Computed values

[TASK on r2SCAN+rVV10 geometries] phosphorus-doped 2H-WS2 (P63/mmc) at a doping level of 3.7×10²⁰ atoms/cm³ (1% S-site substitution), layered bulk, neutral dopants in a periodic supercell, undoped r2SCAN+rVV10 lattice parameters, without SOC (remark: not checked against measurements): energy of the conduction valley at 0.25 of the way from K to H relative to the band edge (undoped host) = 0.022 eV, change on doping in the energy of the conduction valley at 0.25 of the way from K to H relative to the band edge = 0.001 eV